Simulation summary

Mo2SSe3 (space group P3m1); r2SCAN; conduction-band effective mass 0.64 m0
orthorhombic Al$_2$TlKF$_8$ (space group No. 65), -1% biaxial strain in the (001) plane; PBEsol; conduction-band effective mass 0.73 m0
trigonal PtSn$_2$S$_5$Se (space group No. 156); PBE+D3(BJ); conduction-band effective mass 0.38 m0
AlPb2NbO6 (space group Amm2), Amm2 order with 67% unlike pairs; PBE (remark: doubtful); conduction-band effective mass 1.44 m0